First-principles data

According to one-shot HSE06 on r2SCAN+rVV10 orbitals and geometries, a (110) slab in vacuum with 10 cation layers cleaved from bulk rock-salt MgO (space group Fm-3m) (2×2 slab, coverage of 3 H2O per 50 Å² on each face) (remark: not checked against measurements; sensitive to the arrangement of H; the k-mesh can miss a band edge) has an electron affinity (E_vac − bulk E_C), higher-E_vac face of 0.00 eV and an electron affinity measured from the bulk E_C to the lower of the two surface vacuum levels of -0.14 eV. According to r2SCAN+rVV10, a freestanding ZnO thin film with (10-10) orientation and 6 cation layers derived from the wurtzite structure (P63mc) (2×1 slab, coverage of 2 NH3 per 34 Å² on each face) (remark: not checked against measurements; sensitive to the arrangement of H; the k-mesh can miss a band edge) has an E_ea relative to the bulk conduction-band edge (mean of both sides) of 3.34 eV. According to r2SCAN+rVV10, a T-phase (P42/nmc) HfO2 (001) film with 6 layers of metal ions and vacuum on both sides (planes indexed in a 3.6 Å × 3.6 Å × 5.2 Å cell, peroxide-type O adatom coverage of 1 per 25 Å² cell on each face) (remark: not checked against measurements; it may have no barrier to the lower form; only metastable; the k-mesh can miss a band edge) has an electron affinity (E_vac − bulk E_C), higher-E_vac face of 3.13 eV and an electron affinity measured from the bulk E_C to the lower of the two surface vacuum levels of 3.02 eV. At the HSE06 on r2SCAN+rVV10 geometries level, a T-phase (P42/nmc) ZrO2 (112) film with 8 layers of metal ions and vacuum on both sides (Miller indices referred to a 3.6 × 3.6 × 5.2 Å cell, under +3% biaxial strain, clean surfaces) (remark: not checked against measurements; it may have no barrier to the lower form; only metastable; the k-mesh can miss a band edge) shows an E_ea relative to the bulk conduction-band edge (mean of both sides) of 1.25 eV. According to one-shot HSE06 on r2SCAN+rVV10 orbitals and geometries, an unsupported 6-cation-layer slab model of the rutile (P42/mnm) SnO2 (101) surface (1 HCl adsorbed on each surface per 27 Å² cell) (remark: not checked against measurements; sensitive to the arrangement of H; a one-shot gap may be too wide; the k-mesh can miss a band edge) has an E_ea relative to the bulk conduction-band edge (mean of both sides) of 6.27 eV. At the one-shot HSE06 on r2SCAN+rVV10 orbitals and geometries level, a free-standing (100) film of 6 cation layers cut from θ (C2/m) Al2O3 (indexed on a 11.8 × 2.9 × 5.6 Å cell, at -2% biaxial strain, bare) (remark: not checked against measurements; the k-mesh can miss a band edge) shows an E_ea relative to the bulk conduction-band edge (mean of both sides) of 1.18 eV. At the one-shot HSE06 on r2SCAN+rVV10 orbitals and geometries level, an m-Hf0.5Zr0.5O2 (110) slab in vacuum (P21/c, 8 cation layers) (alternately stacked Hf and Zr planes, NH replacing O at a coverage of 1 per 38 Å² cell on each face) (remark: not checked against measurements; sensitive to the arrangement of H; the k-mesh can miss a band edge) shows an electron affinity (E_vac − bulk E_C), higher-E_vac face of 1.11 eV and an electron affinity measured from the bulk E_C to the lower of the two surface vacuum levels of 1.06 eV. At the one-shot HSE06 on r2SCAN+rVV10 orbitals and geometries level, an unsupported 10-cation-layer slab model of the rutile (P42/mnm) TiO2 (001) surface (2×2 slab, coverage of 4 HCl per 84 Å² on each face) (remark: not checked against measurements; sensitive to the arrangement of H; one-shot gaps come out too wide in this compound; the k-mesh can miss a band edge) shows an average electron affinity (EA) of the top and bottom surfaces of 4.74 eV and a calculated energy gap (counting any surface states) of 3.90 eV.